{"formula": "P in place of Ge at the interface of NiGe(101) on Ge(111)", "case": "1.79×10¹⁴ per cm²", "xc": "r²SCAN", "remark": "an idealized interface; this method failed its lab check", "energy relative to the main interface site (in place of Ge, in the interior of Ge) [eV]": 1.28, "energy relative to the main interface site (in place of Ge, in the sixth atomic layer of Ge) [eV]": 1.16, "energy relative to the main interface site (in place of Ge, in the third atomic layer of Ge) [eV]": 0.95, "energy relative to the main interface site (in place of Ge, in the first atomic layer of Ge) [eV]": 0.69, "energy relative to the main interface site (in place of Ge, in the first atomic layer of NiGe) [eV]": 0.00, "energy relative to the main interface site (in place of Ge, in the second atomic layer of NiGe) [eV]": 0.29}
{"formula": "Rh(111) on TaSi2(0001) (C40 structure)", "xc": "r2SCAN+rVV10", "spacing [Å]": 1.98}
{"formula": "NiAs deposited on GaN(000-1)", "xc": "r²SCAN", "interface energy [J/m²]": 1.49}
{"formula": "film of C2/m Ni3Sn4(001) on Pnnm In4Se3(010)", "xc": "r2SCAN+rVV10 with HSE06 band edges", "remark": "this method failed a lab check: a barrier's change between two metals on one substrate", "electron barrier [eV]": 0.52, "hole barrier [eV]": 0.11}
{"formula": "CuS deposited on Si(110)", "xc": "r2SCAN with HSE06 band edges", "remark": "this method failed its lab check", "electron barrier [eV]": 0.53, "hole barrier [eV]": 0.59}
{"formula": "Rh(111) on Ta2O5(111) (B-type pentoxide structure)", "xc": "r2SCAN+rVV10", "spacing [Å]": 1.89}
{"formula": "F-43m InAs(110)/I-42d CuInTe2(110) heterostructure", "xc": "r2SCAN+rVV10 with HSE06 band edges", "valence offset (film less substrate) [eV]": -0.20}
{"formula": "Ba(110) on ReB2(10−10) (rhenium diboride structure)", "xc": "r2SCAN+rVV10", "work of separation [J/m²]": 2.42, "work of adhesion (at most twice the metal's surface energy) [J/m²]": 0.80, "contact angle [degrees]": 0, "spacing [Å]": 2.49}
{"formula": "P4/nmm LaSF(001) on I4/mmm Sr3Ti2O7(001)", "xc": "r2SCAN+rVV10 with HSE06 band edges", "valence offset (film less substrate) [eV]": -0.75, "conduction offset (film less substrate) [eV]": -1.85}
{"formula": "Pm-3m Ca3SnO(110)/P-4m2 AlInAs2(112) [zincblende (110)] heterostructure", "xc": "r2SCAN+rVV10 with HSE06 band edges", "valence offset (film less substrate) [eV]": 1.20, "conduction offset (film less substrate) [eV]": 0.04}
{"formula": "P42/n Nb3Si(110)/P21 Te2O5(001)", "xc": "r2SCAN+rVV10", "shortest distance across [Å]": 1.88, "interface dipole [eV]": -0.95}
{"formula": "YGa2 deposited on Si(100)", "xc": "r²SCAN", "interface energy [J/m²]": 0.69}
{"formula": "Os(0001) on Zr-terminated CaZrO3(010) (orthorhombic perovskite structure)", "xc": "r2SCAN+rVV10 with HSE06 band edges", "electron barrier [eV]": 2.51}
{"formula": "P63/mmc Tb(10-10) on F-43m TiNiSn(100)", "xc": "r2SCAN+rVV10", "remark": "this method failed a lab check: work of separation", "work of separation [J/m²]": 2.98}
{"formula": "R-3 TiNb3O6(10-11)/F-43m AlSb(110)", "xc": "r2SCAN+rVV10", "work of separation [J/m²]": 1.29, "shortest distance across [Å]": 1.79, "interface dipole [eV]": -0.82}
{"formula": "Cd(0001) on La2SiO5(100) (X1 oxyorthosilicate structure)", "xc": "r2SCAN+rVV10", "spacing [Å]": 2.85}
{"formula": "C2/m TaAs2(10-1)/Cmc21 WP2(021)", "xc": "r2SCAN+rVV10", "work of separation [J/m²]": 1.04, "shortest distance across [Å]": 2.26, "contact potential [eV]": -0.40}
{"formula": "SrHfO3/La0.5Y0.5Sc0.5In0.5O3 (substrate: PrScO3(001))", "xc": "a dielectric-dependent hybrid+SOC", "remark": "this method failed a lab check: barrier for electrons", "electron barrier from the first layer into the second [eV]": 0.540}
{"formula": "P-6m2 WC(10-10)/Ibam Ba2ZnAs2(110)", "xc": "r2SCAN+rVV10", "remark": "this method failed a lab check: work of separation", "work of separation [J/m²]": 0.93}
{"formula": "film of Fm-3m Pd(110) on F-43m GaN(110)", "xc": "r2SCAN+rVV10 with HSE06 band edges", "remark": "this method failed a lab check: a barrier's change between two metals on one substrate", "electron barrier [eV]": 1.26, "hole barrier [eV]": 1.74, "experimental value": "Pd on GaN: Schottky barrier for electrons 0.94 eV (n-type, chemically cleaned, air-exposed, C-V), Schottky barrier for holes 1.5 eV (p-type, chemically cleaned, air-exposed, SXPS)"}
{"formula": "In0.6875Al0.3125As0.625P0.375/In0.75Ga0.25P (substrate: InP(001))", "xc": "HSE06+SOC", "electron barrier from the first layer into the second [eV]": -0.084, "hole barrier from the first layer into the second [eV]": 0.064, "theoretical first layer's gap [eV]": 1.358, "theoretical second layer's gap [eV]": 1.337}
{"formula": "TiAl(101) on BaO(110) (rock salt structure)", "xc": "r2SCAN+rVV10 with HSE06 band edges", "electron barrier [eV]": 0.08}
{"formula": "Tb deposited on 3C-SiC(100)", "xc": "r2SCAN with HSE06 band edges", "remark": "this method failed its lab check; 4f levels left out", "electron barrier [eV]": 0.50, "hole barrier [eV]": 1.72, "experimental value": "Tb on SiC (3C): Schottky barrier for electrons 0.35 eV (n-type, as-deposited contact)"}
{"formula": "RuO2(110)/1L-SnS2 junction", "xc": "r2SCAN+rVV10", "unrelaxed work of separation [J/m²]": 0.335, "spacing [Å]": 2.396, "work function of the contact [eV]": 5.509, "change of vacuum level on adding the sheet [eV]": 0.069}
{"formula": "Pm-3m LaMg(110)/R-3c LaAlO3(10-14)", "xc": "r2SCAN+rVV10", "shortest distance across [Å]": 2.09, "interface dipole [eV]": 0.09}
{"formula": "Fd-3m LaRu2(100) on P63mc GaN(11-20)", "xc": "r2SCAN+rVV10 with HSE06 band edges", "remark": "this method failed a lab check: a barrier's change between two metals on one substrate", "electron barrier [eV]": 1.22, "hole barrier [eV]": 1.98}
{"formula": "bilayer IrTe2", "xc": "r2SCAN+rVV10", "remark": "this method failed a lab check: work of separation", "work of separation [J/m²]": 0.817}
{"formula": "I4/mmm Sr4P2O(001)/I41/a BaWO4(001)", "xc": "r2SCAN+rVV10", "work of separation [J/m²]": 0.63, "shortest distance across [Å]": 2.51, "interface dipole [eV]": -0.01}
{"formula": "InAs/In0.125Ga0.875Sb (substrate: GaSb(110))", "xc": "HSE06+SOC", "electron barrier from the first layer into the second [eV]": 0.868, "hole barrier from the first layer into the second [eV]": -0.651, "theoretical first layer's gap [eV]": 0.253, "theoretical second layer's gap [eV]": 0.470}
{"formula": "substitutional Ga at the SiO2/Si(001) interface, Si site, dimer model", "case": "1.69×10¹⁴ per cm²", "xc": "HSE", "remark": "a nearly equal site gives another shift; energies inside the insulator are largely the cost of charging the slab; an idealized interface; this method failed its lab check", "energy relative to the main interface site (in place of Si, in the interior of Si) [eV]": 0.09, "energy relative to the main interface site (in place of Si, in the third atomic layer of Si) [eV]": 0.00}
{"formula": "In0.375Al0.625As0.625P0.375/Al0.8125Ga0.1875As on Al0.8125Ga0.1875As(110)", "xc": "HSE06+SOC", "electron barrier from the first layer into the second [eV]": 0.102, "hole barrier from the first layer into the second [eV]": 0.088, "theoretical first layer's gap [eV]": 1.792, "theoretical second layer's gap [eV]": 1.982}
{"formula": "F-43m AlAs(110)/F-43m SiGe(110), lattice match 2", "xc": "r2SCAN+rVV10", "work of separation [J/m²]": 1.67, "shortest distance across [Å]": 2.41, "interface dipole [eV]": -0.36}